Ga4Pd3Ca2Ge (P-4m2) by r2SCAN → mean Bader basin volume (Ca) 14.1 Å³, mean Bader basin volume (Pd) 23.5 Å³, mean Bader basin volume (Ga) 17.4 Å³, mean Bader basin volume (Ge) 21.3 Å³
CuInS2 (R3m) by r2SCAN → mean Bader basin volume (Cu) 14.5 Å³, mean Bader basin volume (In) 18.9 Å³, mean Bader basin volume (S) 25.8 Å³